First-principles data

Ra2MnNbO6 [I4/mmm] by r2SCAN+U → electron density-of-states effective mass 2.0 m0, N_c at 300 K 7.1e+19 cm^-3, energy separation to the next conduction band of the same spin 1.44 eV, effective mass of a hole (m*_h) 0.88 m0, m_dh* 2.2 m0, VB effective density of states at 300 K 8.4e+19 cm^-3
Ca3Cu3Ga [C2/m] by r²SCAN → optical reflectivity R at 450 nm 55 %, optical reflectivity R at 550 nm 63 %, optical reflectivity R at 633 nm 65 %, optical reflectivity R at 650 nm 66 %
TbYO2Te [P21/m] by r²SCAN → volume 20.5 Å^3/atom
CaSn2F6 [P-1] by r2SCAN+rVV10 → C44 12.9 GPa, C55 18.0 GPa, C66 15.3 GPa, C14 -0.9 GPa, C15 -0.6 GPa, C16 -0.1 GPa
Sc2Mo2C3 [C2/m] by r²SCAN → C46 -10.2 GPa
NaAcCoO4 [P21/m] by r2SCAN+U → m_e* at 3° from a 9.1 m0
Y3Ga2Si3 [Cmcm] by r²SCAN → principal EFG component V_zz at the Ga site -3.60 ×10²¹ V/m², asymmetry parameter η of the Ga EFG tensor 0.16, magnitude of the Ga quadrupole coupling constant 14.9 MHz, highest ν_NQR(Ga) 7.49 MHz
Ca2CuO2I [R-3m] by HSE06 → calculated electronic band gap 3.55 eV
NaTl2GaBr4 [P2/m] by r2SCAN+rVV10 → calculated electronic band gap 1.80 eV
Ti3Fe2Ru [P4/mmm] by r²SCAN → Bader volume averaged over Ti sites 9.5 Å^3, Bader volume averaged over Fe sites 16.4 Å^3, Bader volume averaged over Ru sites 19.4 Å^3
Y3Sc3In2 [Pmmm] by r²SCAN → rigidity modulus 34.5 GPa, Young's modulus of elasticity 85.7 GPa, Poisson's ratio 0.24, mass density 5.02 g/cm3, bulk modulus 54.9 GPa, A^U 0.19
La2Mg4IrPd [Amm2] by r²SCAN → shortest Mg–Ir distance 2.76 Å, shortest Mg–Pd distance 2.79 Å, shortest La–Pd distance 2.97 Å, shortest La–Ir distance 3.03 Å
ZrVO4 [P21/c] by r2SCAN+U → electron band mass 1.40 m0
Mg2CuIn3 [Cmcm] by r²SCAN → volume-normalized absorption cross section of a small nanosphere in water (400–700 nm) 8.0 μm²/μm³, volume-normalized absorption cross section of a small nanosphere in water (700–1350 nm) 1.9 μm²/μm³
ScTi3Ru4 [Pmmm] by r²SCAN → principal EFG component V_zz at the Sc site -0.79 ×10²¹ V/m², asymmetry parameter η of the Sc EFG tensor 0.99, magnitude of the Sc quadrupole coupling constant 4.22 MHz, highest ν_NQR(Sc) 0.809 MHz
K4Os2OCl10 [I4/mmm] by r2SCAN+rVV10 shifted to the HSE06 gap → n_⊥c (λ = 589 nm) 1.95, refractive index n_c at 589 nm 6.88